DFT results

Hf3TiS4Se4 in Pm, sheet, 1 layer / r2SCAN+rVV10 / electron affinity: 5.39 eV
Al₂B₄N₅P in R3, two-dimensional crystal, 1L nanosheet / r2SCAN+D3(BJ) / energy of formation: -0.84 eV per atom
BeSe8 in P1, far pair / HSE12s / calculated widest gap near the Fermi level: 1.051 eV / calculated gap between filled and empty levels: 1.051 eV
TiTa₂NbC₄ (titanium tantalum niobium carbide) in P4mm, Mo on the Ta site (site 1 of 2), 1/8 substitution / HSE06 (remark: doubtful) / substitution energy: 1.68 eV
Al2S3 in C2/m, neutral Al vacancy (6-fold site), 60-atom cell, Al-rich / LDA (remark: doubtful: it includes the strain energy of another functional's geometry) / defect formation energy: 5.90 eV
Y5Ir3 in P63/mcm, Ta substituting for Y (14-fold site), 1 in 20 / PBEsol / density of states within about 0.4 eV of the Fermi level: 0.740 states/eV per atom
Ti-Ta compound TiTa₈ in I4/mmm, (110) face, 13.9-Å-thick slab / vdW-DF / work function: 4.30 eV
La₃Bi₂S (lanthanum bismuth sulfide) in P3̄m1, C on the S site, 1/4 substitution / PBEsol / substitution energy: 5.09 eV
SrCaNI in P-6m2, neutral N vacancy, 32-atom cell / HSE06 (remark: doubtful) / calculated widest gap near the Fermi level: 1.159 eV / net spin moment of the cell: 0.500 μB / largest spin moment on one atom: 0.026 μB
V-Rh compound VRh in P2/m, (001) face, 13.0-Å-thick slab / r2SCAN / mean distance to the nearest neighbour: 2.547 Å / distance between the film's outermost nuclei: 10.82 Å / shortest distance between two atoms: 2.519 Å
SrBi₂HfSO₅ in P1 / r2SCAN / density: 7.428 g/cm³ / mean distance to the nearest neighbour: 2.174 Å / lattice constant a: 5.863 Å / lattice constant b: 5.928 Å / lattice constant c: 6.514 Å / mean distance from O to its nearest neighbour: 2.083 Å
La₄Y₄BiSb₃ (lanthanum yttrium bismuth antimonide) in I4mm / optB88-vdW (remark: doubtful: it includes the strain energy of another functional's geometry) / energy of mixing from LaYBi and LaYSb in the P4/nmm structure: 1.365 meV/atom
LaCoIrGe2 in I-4m2, (100) surface, 6.1 Å film / HSE06 (remark: doubtful: it includes the strain energy of another functional's geometry) / surface energy: 1.71 J/m²
CrSbSe in P2₁3 / MGGAC / largest spin moment on one atom: 3.228 μB
Hf₂Pt₃S₇Se₃ in Cm / PET-OMat-S+D3(BJ) (machine-learned potential) (remark: without LO-TO splitting) / top optical phonon: 352 cm⁻¹
Cs₂Rb₂Na₈As₃P in Fmm2 / SevenNet-0 (machine-learned potential) (remark: doubtful: it relaxed to a cell whose proportions differ from the given one's by over 8%) / shear modulus (Hill average): 7.95 GPa / Young's modulus (Hill average): 19.56 GPa / highest zone-centre vibration of the computed cell: 195.2 cm⁻¹ / energy of mixing from CsRbNa4As2 and CsRbNa4P2 in the Pmm2 structure: 0.592 meV/atom / Poisson's ratio (Hill average): 0.231 / longitudinal speed of sound in a polycrystal: 2.918 km/s
MgAgF₄ (magnesium silver fluoride) in P2₁/c, (001) face, 13.5-Å-thick slab / HSE06 / calculated band gap: 0.00 eV
Ta-Fe-Ni compound TaFe₂Ni₉ in P4/mmm, neutral Fe-site vacancy, 48 atoms per supercell, pure elements as reference / MACE-MPA-0 (machine-learned potential) / defect formation energy: 1.49 eV
Sr3AsSb in Pmmn, Te substituting for As, 1 in 6 / r2SCAN / lattice constant a: 4.783 Å / lattice constant b: 7.687 Å / lattice constant c: 9.860 Å / mean distance from the doped site to its 7 nearest neighbours: 3.329 Å / change in volume per atom: 1.380 %
TaNb2W3C3 in P3m1 / r2SCAN+SOC / density of states within about 0.4 eV of the Fermi level: 0.349 states/eV per atom
La₄AsTe₇ in P4̄m2 / r2SCAN+SOC (remark: doubtful) / density of states within about 0.4 eV of the Fermi level: 0.198 states/eV per atom
Hf₂ZrNbN₄ (hafnium zirconium niobium nitride) in P4/mmm, neutral N-site vacancy (next to 2 Hf, 2 Nb and 2 Zr), 32 atoms per supercell, pure elements as reference / PET-OMat-S (machine-learned potential) / defect formation energy: 2.59 eV
In₂AlNAs₂ in I4̄m2, (100) face, 5.9-Å-thick slab / LDA / electron affinity: 4.80 eV
orthorhombic magnesium germanium nitride in Pna2₁, Ti on the Ge site, 1/8 substitution / PBEsol / substitution energy: -2.46 eV